formula, functional, log10(ρc [Ω·cm²])
"Al substituting for Si in plane 4 (site 1, 4 Si neighbors) at the a-Ti0.50Si0.50/Si interface, sample 11", "a tunnelling model on r2SCAN (VASP, relaxed)", -9.27
"substitutional gallium impurity at the a-Ti0.50(Si,Ge)0.50-on-Si0.5Ge0.5 contact (sample 13, atomic plane 3, Si site 2, first shell of 1 Ge and 3 Si)", a tunnelling model on HSE06+SOC, -9.13
"substitutional Sb on Si site 1 (3 Ge and 1 Si neighbours) in plane 5 of the a-Ti0.50(Si,Ge)0.50/Si0.5Ge0.5 contact (wide sample 3)", a tunnelling model on HSE06+SOC, -9.25
"As substituting for Si in plane 5 (site 1, 4 Si neighbors) at the a-Ti0.50Si0.50/Si interface, sample 3", a tunnelling model on HSE06+SOC, -9.56
"phosphorus impurity in a cavity of the amorphous Ti0.50(Si,Ge)0.50 overlayer at its contact with the Si0.5Ge0.5 substrate (site 1, neighbouring 1 Ti, 2 Ge and 4 Si, sample 14)", a tunnelling model on HSE06+SOC, -8.75
"In for Si in plane 2 (site 3, with 4 Si as neighbours) at a contact of amorphous Ti0.33Si0.67 on Si, sample 4", "a tunnelling model on HSE06 (our DFT code, unrelaxed)", -9.30
"substitutional Se on Si site 3 (2 Ge and 2 Si neighbours) in plane 2 of the a-Ti0.50(Si,Ge)0.50/Si0.5Ge0.5 contact (wide sample 6)", "a tunnelling model on r2SCAN (VASP, relaxed)", -9.17
"substitutional arsenic impurity at the a-Ti0.50(Si,Ge)0.50-on-Si0.5Ge0.5 contact (sample 12, atomic plane 1, Si site 1, first shell of 2 Ge and 2 Si)", a tunnelling model on HSE06+SOC, -8.97
"Ga substituting for Si in plane 3 (site 1, 4 Si neighbors) at the a-Ti0.50Si0.50/Si interface, sample 1", "a tunnelling model on r2SCAN (VASP, relaxed)", -8.91